First-principles data

1. MoSi2 [I4/mmm, tetragonal], C11b lattice, tensile axis [100], 4 GPa isotropic pressure maintained, all other σij relaxed, σ and ε taken from the pressurized state: r²SCAN true tensile stress σ at ε = 1% 3.95 GPa, true tensile stress σ at ε = 2.5% 9.51 GPa, true tensile stress σ at ε = 5% 18.0 GPa, true tensile stress σ at ε = 7.5% 25.4 GPa, true tensile stress σ at ε = 10% 31.8 GPa, true tensile stress σ at ε = 12.5% 37.2 GPa
2. amorphous indium gallium zinc oxide with an atomic ratio of In:Ga:Zn = 1:3:2, Ga atom (bonded to 4 O; 3.03 Å from the defect) at an O vacancy (charge +2; the missing O was bonded to 2 In and 1 Ga; nearest metals Ga at 2.0 Å, Ga at 2.4 Å, In at 2.4 Å, In at 3.0 Å and Ga at 3.0 Å): LAK on r2SCAN geometries (remark: such values missed their lab check; a learned potential made the glass; includes a lasting rearrangement of the glass) ⁷¹Ga quadrupolar coupling constant C_Q 15.0 MHz
3. monoclinic HfO2(001) film on an amorphous SiO2 substrate, O atom (bonded to 1 Si at 1.64 Å and 2 Hf at 2.00 to 2.35 Å; 3.4 Å from the defect's centre; at the interface) at an O vacancy (charge 0; 0.2 Å into the monoclinic HfO2 from the interface) in a stack: r2SCAN ΔSCF on HSE06 geometries (remark: atoms' shifts narrowly missed their lab check; one small model of the interface) O 1s core-level shift relative to the same atom in the defect-free structure 0.06 eV
4. reaction of [Cu(H2O)6]²⁺ with C6H4NO2⁻ in water to give [Cu(C6H4NO2)(H2O)4]⁺ and 2 H2O, ligand, in any protonation state: picolinate: ωB97M-V/SMD//B3LYP-D4 with no outer waters (remark: this method missed its lab check; the method's mean absolute error on like measurements is 8.1 log units) base-10 logarithm of the binding constant K at 25 °C 16.8, standard reaction Gibbs energy at 25 °C -95.9 kJ mol⁻¹
5. bare Si0.5Ge0.5(100), with buckled dimers (p(2×2)) versus amorphous SiO2 with 4.1 OH per nm², initial uptake of GeH4 with no inhibitor, at 10 Pa precursor: transition-state theory on HSE06-D3(BJ)//r2SCAN+rVV10 (no better than guessing on published processes) (remark: r2SCAN+rVV10 missed its lab check on sticking probabilities; first steps on ideal surfaces, not a film's selectivity; one patch of a glass that a learned potential made; the reference surface relaxed to a lower form; the slab has a lower form; this approach missed its lab check on selectivity; uptake on bare SiGe may be too low) log10 of the uptake rate on bare SiGe over that on SiO2 (400 °C) 11.5
6. HCl on Al-terminated theta-phase CuAl2(001) with a preadsorbed oxygen density of 13.7 × 10¹⁴ atoms/cm², 1.46 nm² of surface per periodic cell: r2SCAN+rVV10//rev-vdW-DF2 (remark: the same calculation in rev-vdW-DF2 missed its lab check on clean surfaces; the surface itself rearranges; the layer rearranges into a lower form than its reference; an adsorbed state may be short-lived; the layer has a lower arrangement that the search missed; may include a further rebuilding of the surface; it binds differently on the clean surface) change in adsorbate binding energy from the clean surface (positive = weakened, negative = strengthened) 0.21 eV
7. N2 on fluorinated α-Al2O3(0001) with 15.3 bridging F/nm², 0.73 intact molecules per nm²: r2SCAN+rVV10 shortest non-bonded adsorbate N to surface F distance 3.05 Å, maximum adsorption-induced N–N bond length change 0.000 Å
8. the gas-phase dissociative electron attachment e⁻ + W(CO)2(NH3) → W(CO)2⁻ + NH3: B2GP-PLYP-D3(BJ)//ωB97X-D3(BJ) (remark: not checked against measurements) thermodynamic threshold (T = 0 K) -0.08 eV
9. Be-doped wurtzite GaN with 18.8% cation substitution and compensating N vacancies on 6.25% of N sites, relaxed lattice parameters and positions (zero stress), one Ga39Be9N45 SQS, no configurational averaging: r²SCAN (remark: not checked against measurements) low-frequency dielectric constant for E ⊥ c, clamped cell 9.18, static dielectric constant along c at fixed strain 10.43
10. conversion of adsorbed Al(CH3)3 and adsorbed RhF6 into adsorbed Al(CH3)3F and adsorbed RhF5 on Al/Rh-terminated RhAl(110): harmonic transition-state theory on rev-vdW-DF2 (remark: this method missed its lab check on barriers; further bonds break past the saddle) log10 of the site-normalized backward rate constant in s⁻¹ at unit coverages, 300 °C -18.2
11. H⁻ formation from gaseous AlH2F by electron-induced ion-pair dissociation, leaving AlHF⁺: PBE0-D3(BJ)//ωB97X-D3(BJ) (remark: not checked against measurements) thermodynamic threshold (T = 0 K) 10.65 eV
12. β-Si3N4 [P63/m], Mg on Si's site next to a vacancy of N, charge -1, Cs symmetry, local vibrational mode: the 2nd highest of 2, mostly of atoms other than the defect's Mg: r²SCAN (remark: may lie within the host's longitudinal optical band) ν_harm 1179 cm⁻¹
13. IrGa2 [Cmcm, orthorhombic], DFT-r2SCAN optimised structure, a0 < c0 < b0: PBEsol + Boltzmann transport with a constant mean free path (remark: not checked against measurements) three-axis-averaged transverse orbital Δρ/ρ(0) at Bℓ = 100 T nm (ℓ the mean free path) 0.66 %, three-axis-averaged transverse orbital Δρ/ρ(0) at Bℓ = 1000 T nm (ℓ the mean free path) 25 %, three-axis-averaged longitudinal orbital magnetoresistance at Bλ = 100 T·nm 0.27 %, three-axis-averaged longitudinal orbital magnetoresistance at Bλ = 1000 T·nm 8.4 %
14. gas-phase dissociation Te(OMe)2 → Te(OMe) + OCH3: ωB97M-V//ωB97X-D3(BJ) (remark: not checked against measurements) ΔE_diss(0 K) 2.29 eV
15. wurtzite GaN [P6_3mc, hexagonal], P_N defect, neutral defects at 1e20 cm⁻³: PBEsol (partly with r2SCAN force constants) + T-matrix and Boltzmann transport (remark: the same calculation in r2SCAN missed its lab check) lattice thermal conductivity perpendicular to the c axis at room temperature 151 W/(m·K), phonon thermal conductivity parallel to the c-axis at room temperature 151 W/(m·K)
16. the gas-phase dissociation ZnCl(OAc) → Zn(OAc) + Cl: PBE0-D3(BJ)//ωB97X-D3(BJ) (remark: not checked against measurements) ΔE_diss(0 K) 4.38 eV